ScTi2Al5 (I4/mmm) | DFT (r2SCAN) | G: 81 GPa | Young's modulus E: 193 GPa
AgGaTeSe (I212121), (011)-oriented surface | r2SCAN+rVV10 | CBM depth below vacuum (semi-local functional): 4.41 eV | IE (semilocal DFT): 5.31 eV
Hf3Cu4Ga4 (Immm), (121) surface | DFT (r2SCAN) | electron work function: 4.50 eV
B2 MnNi (Pm-3m), (110)-oriented surface | DFT (r2SCAN) | energy of hydrogen adsorption with the regularized-restored SCAN (r²SCAN) functional: -0.72 eV | energy of sulfur adsorption with the regularized-restored SCAN (r²SCAN) functional: -2.46 eV | r²SCAN adsorption energy difference ΔE_H* − ΔE_S*: 1.74 eV
LuOsB2 (Pnma), face: (1 0 1) | DFT (r2SCAN) | minimum surface energy among terminations of the (101) plane: 2.08 J/m²
L12 Fe3Ge, (211)-oriented surface | DFT (r2SCAN) | electron work function: 4.46 eV
RaTi2O5 (Pnma), (110)-oriented surface | DFT (r2SCAN) | surface energy γ: 0.77 J/m²
SrMg8Ag4 (I4/mmm), (110)-oriented surface, sites: 1 | RPA, on RPBE's structures | ΔE_H* (RPA): -0.29 eV
Ca8Zn4Ge5Si3O28 (P1) | r2SCAN+rVV10 | net magnetization: 0.00 μ_B/atom
PbIn2O5 (Cmcm) | DFT (r2SCAN) | hydrogenic donor binding energy: 21.8 meV | hydrogenic donor radius: 28.4 angstrom | static permittivity εs in the screened Coulomb potential of a point charge: 11.6
Li2Mg2Si4O11 (P-1) | DFT (r2SCAN) | net magnetization: 0.00 μ_B/atom
AgCdZnGaS4 (I-4) | hybrid DFT (HSE06) | theoretical min. direct gap: 2.39 eV